Simulation summary

bare monoclinic HfO2(001), Hf atom (bonded to 4 N, and to 2 O of the surface) of intact adsorbed Hf(NMe2)4, coverage 0.95 per nm² by HSE06 ΔSCF on r²SCAN+rVV10 geometries (remark: its lab check passed, but had no case like this; the surface is metastable, as it has a lower form; partly dissociated, with a bond stretched by over 18%; includes a rearrangement of the slab; less sure for a transition metal in a compound) → core-level Hf 4f7/2 binding-energy shift (relative to the substrate's own line) -1.08 eV